film of PtGeSe(010) on AuBr(001)
functional: r2SCAN+rVV10
interface separation energy: 0.327 J m⁻²
d_min (film–substrate): 3.43 Å
dipole potential step across the interface: 0.520 eV

Ag(001) on Al2O3(100) (β-gallia structure)
functional: r2SCAN+rVV10
remark: this method failed a lab check: a work of adhesion's change between two substrates
work of interfacial separation per unit area: 0.540 J m⁻²
work of adhesion (lesser of the work of separation and twice the metal surface energy): 0.537 J m⁻²
wetting angle: 126 °
observed: Ag on Al2O3: work of adhesion 0.325 J/m² (liquid metal, sessile drop)